Calculated properties

When VCoRh (I4mm) is calculated with r2SCAN, the largest atomic moment is 1.67 μB, the magnetisation is 0.31 T and the size of the spin polarisation at Fermi level is 72 %.
When InIr2Er (Fm-3m, no. 225) is calculated with r2SCAN, the density is 15.55 g/cm³, the energy above competing phases is 93 meV/atom and the states at Fermi level is 0.10 per eV per atom.